Calculated properties

r²SCAN+U gives NaPb2Mn2V3O12 in I-42d a calculated density of 5.60 g/cm^3 and a formation energy ΔE_cp relative to the most competing phases of -19 meV per atom. r2SCAN predicts that Zr2BN in Cmcm has a calculated density of 6.68 g/cm^3, a formation energy ΔE_cp relative to the most competing phases of 45 meV per atom, an energy of cohesion of 6.96 eV/atom and an electronic DOS g(E_F) of 0.30 per eV per atom. r2SCAN gives CaInSi in P3m1, no. 156 a calculated density of 4.04 g/cm^3, a formation energy ΔE_cp relative to the most competing phases of 149 meV per atom, an energy of cohesion of 3.42 eV/atom and an electronic DOS g(E_F) of 0.35 per eV per atom. PBEsol gives SrNi2Ge in P6_3/mmc, no. 194 a calculated density of 6.18 g/cm^3 and an electronic DOS g(E_F) of 0.58 per eV per atom. r2SCAN gives Cs3AgAl4O8 in P-1, no. 2 a calculated density of 4.11 g/cm^3, a formation energy ΔE_cp relative to the most competing phases of 83 meV per atom and an energy of cohesion of 5.17 eV/atom. r2SCAN predicts that Mg7Ga3Sb3S7 in Pmm2, no. 25 has a calculated density of 3.27 g/cm^3 and an energy of cohesion of 3.60 eV/atom. r2SCAN gives TiNb3O6 in R-3, no. 148 a calculated density of 5.37 g/cm^3, a formation energy ΔE_cp relative to the most competing phases of -53 meV per atom and an energy of cohesion of 6.89 eV/atom. r2SCAN gives ordered Sn0.5Si0.5O2 in I4_1/amd, no. 141 a calculated density of 5.52 g/cm^3, a formation energy ΔE_cp relative to the most competing phases of 147 meV per atom and an energy of cohesion of 5.51 eV/atom. r²SCAN+rVV10 predicts that NaAlSn5 in P2_1, no. 4 has a calculated density of 4.84 g/cm^3, a formation energy ΔE_cp relative to the most competing phases of 29 meV per atom and an energy of cohesion of 3.23 eV/atom. r2SCAN gives CuNiSe4 in P21/c a calculated density of 6.51 g/cm^3, an energy of cohesion of 3.34 eV/atom and an electronic DOS g(E_F) of 0.341 per eV per atom. r2SCAN gives half-Heusler TaFeSb a calculated density of 11.51 g/cm^3, a formation energy ΔE_cp relative to the most competing phases of -55 meV per atom and an energy of cohesion of 5.24 eV/atom. r2SCAN gives alpha-GaO(OH) in Pnma, no. 62 a calculated density of 5.18 g/cm^3, a formation energy ΔE_cp relative to the most competing phases of -14 meV per atom and an energy of cohesion of 4.41 eV/atom. Experimentally, it has a density of 5.23 g/cm³ (orthorhombic, 298 K). r²SCAN+rVV10 predicts that (OF2)(CF4) in Cm has a calculated density of 2.29 g/cm^3, a formation energy ΔE_cp relative to the most competing phases of 35 meV per atom and an energy of cohesion of 3.26 eV/atom. r²SCAN+rVV10 predicts that BiSbAs2 in R3m, no. 160 has a calculated density of 7.42 g/cm^3, a formation energy ΔE_cp relative to the most competing phases of 10 meV per atom, an energy of cohesion of 2.88 eV/atom and an electronic DOS g(E_F) of 0.06 per eV per atom. r2SCAN gives Pt2Ga in I4/mmm, no. 139 a calculated density of 17.17 g/cm^3, an energy of cohesion of 5.21 eV/atom and an electronic DOS g(E_F) of 0.327 per eV per atom. r2SCAN gives Ti6PtPb in Pmna, no. 53 a calculated density of 8.34 g/cm^3, an energy of cohesion of 5.01 eV/atom and an electronic DOS g(E_F) of 0.703 per eV per atom. r2SCAN predicts that Ba2Te7O16 in Cm, no. 8 has a calculated density of 4.83 g/cm^3, a formation energy ΔE_cp relative to the most competing phases of 109 meV per atom and an energy of cohesion of 4.01 eV/atom. r²SCAN+U predicts that AlHfMo3O8 in P63mc has a calculated density of 6.62 g/cm^3 and a formation energy ΔE_cp relative to the most competing phases of 82 meV per atom. r²SCAN+rVV10 gives ZnBe2Se3 in Imm2 a calculated density of 4.74 g/cm^3, a formation energy ΔE_cp relative to the most competing phases of 13 meV per atom and an energy of cohesion of 3.82 eV/atom. r2SCAN predicts that LaNb7O19 in P321 has a calculated density of 5.33 g/cm^3, a formation energy ΔE_cp relative to the most competing phases of -2 meV per atom and an energy of cohesion of 6.82 eV/atom. r²SCAN+D4 gives GeSe in Cmc2_1, no. 36 a calculated density of 5.20 g/cm^3 and a formation energy ΔE_cp relative to the most competing phases of 25 meV per atom. Measurements on GeSe (orthorhombic, Pnma) find a density of 5.6 g/cm³ (298 K). PBEsol gives NaCl-type GeAs a calculated density of 6.42 g/cm^3, a formation energy ΔE_cp relative to the most competing phases of 77 meV per atom and an electronic DOS g(E_F) of 0.34 per eV per atom. In experiments on GeAs (tetragonal high-pressure phase (distorted NaCl), quenched, I4mm), the density is 6.1 g/cm³ (X-ray density). r²SCAN+rVV10 predicts that MgSc3NOF12 in R3m, no. 160 has a calculated density of 2.29 g/cm^3, a formation energy ΔE_cp relative to the most competing phases of 56 meV per atom and an energy of cohesion of 5.35 eV/atom. r2SCAN predicts that Sc4AlN4 in I4/mmm has a calculated density of 4.07 g/cm^3, a formation energy ΔE_cp relative to the most competing phases of 81 meV per atom, an energy of cohesion of 6.20 eV/atom and an electronic DOS g(E_F) of 0.21 per eV per atom. r2SCAN predicts that Rb4SnO4 in P212121 has a calculated density of 4.22 g/cm^3 and an energy of cohesion of 3.56 eV/atom. r²SCAN+rVV10 predicts that BaPr3Cu4 in P3m1, no. 156 has a calculated density of 6.17 g/cm^3, a formation energy ΔE_cp relative to the most competing phases of 76 meV per atom and an electronic DOS g(E_F) of 0.69 per eV per atom. r2SCAN gives SmEr9Bi2Pt2Sn7Ge2SiO42 in C2/m a calculated density of 8.59 g/cm^3 and a formation energy ΔE_cp relative to the most competing phases of 41 meV per atom. r2SCAN gives ordered Mg0.125Zn0.875O in Cm, no. 8 a calculated density of 5.36 g/cm^3, a formation energy ΔE_cp relative to the most competing phases of 12 meV per atom and an energy of cohesion of 3.96 eV/atom. r²SCAN+rVV10 predicts that Sr2BiCoTi2O9 in P-3m1, no. 164 has a calculated density of 6.68 g/cm^3, a formation energy ΔE_cp relative to the most competing phases of 61 meV per atom and an energy of cohesion of 5.87 eV/atom. r²SCAN+rVV10 gives GeSbSe in C2/m, no. 12 a calculated density of 5.33 g/cm^3, a formation energy ΔE_cp relative to the most competing phases of 65 meV per atom and an energy of cohesion of 3.27 eV/atom. r2SCAN predicts that Sm5TaMoO12 in C2, no. 5 has a calculated density of 7.51 g/cm^3 and a formation energy ΔE_cp relative to the most competing phases of 25 meV per atom. r2SCAN predicts that TiV2C3 in I4/mmm, no. 139 has a calculated density of 5.54 g/cm^3, an energy of cohesion of 6.81 eV/atom and an electronic DOS g(E_F) of 0.473 per eV per atom.